First-principles data

HSE gives CdPbSnTe₃ (Imm2, No. 44) a computed band gap of 0.00 eV.
LAK gives ordered Na₀.₂₅Li₀.₇₅BC (P6̄m2, No. 187) a density of states within about 0.4 eV of the Fermi level of 0.028 states/eV per atom and an energy of mixing from NaBC and LiBC in the P-6m2 structure of 29.11 meV/atom.
optB88-vdW gives a substitutional gallium impurity at the tantalum site (GaTa) in TaTe₄ (tantalum tetratelluride) (C2/c, No. 15) (1 in 6) (remark: doubtful: it includes the strain energy of another functional's geometry) a substitution energy of 1.76 eV.
HSE predicts that Cs₂Se₄SnZn (I4̄2m, No. 121) has a density of 4.781 g/cm³, a mean distance to the nearest neighbour of 2.785 Å, a lattice constant a of 8.729 Å, a lattice constant c of 6.981 Å and a mean distance from Se to its 2 nearest neighbours of 2.550 Å.
LDA predicts that the (101̄1) surface plane of KBS₂ (potassium metathioborate) (R3̄c, No. 167) (10.7 Å film) has an ionization potential of 5.35 eV.
GGA-PBEsol gives a substitutional lead impurity at the bismuth site (PbBi) (next to 4 Au and 6 Sb) in Au₄Bi₂In₃Sb₃ (Cm, No. 8) (1 in 6) a lattice constant a of 7.991 Å, a lattice constant b of 4.608 Å, a lattice constant c of 16.86 Å, a mean distance from the doped site to its 10 nearest neighbours of 3.291 Å and a change in volume per atom of 0.028 %.
r²SCAN+D3(BJ) gives a neutral vacant nitrogen site (VN) (site 1 of 5) in ordered In₀.₈Ga₀.₂N (R3m, No. 160) (30-atom cell) (remark: doubtful) a net spin moment of the cell of 0.294 μB and a largest spin moment on one atom of 0.021 μB.
LDA gives substitutional nickel (NiGe) in hexagonal-diamond germanium (1 in 48) (remark: doubtful) a net spin moment of the cell of 0.053 μB.